According to r2SCAN on HSE06 geometries, Au_Ga in GaN (charge +1, spin 3/2, about C3v symmetry, nucleus: Ga with 4 N at 1.94 to 1.95 Å, 5.52 Å from the atom with the most spin, mean of 3 alike) has a C_Q(⁶⁹Ga) of 2.00 MHz and an integrated spin magnetization in the atom's Voronoi volume of -0.001 electrons.